DFT results

interface between YAs and BeTe(110)
functional: r2SCAN with HSE06 band edges
remark: this method failed a lab check: a barrier's change between two contacts on one III–V crystal; this method failed a lab check: a barrier's change between two nitrides or other such compounds on Si or Ge
φ_Bn: 0.807 eV
φ_Bp: 1.60 eV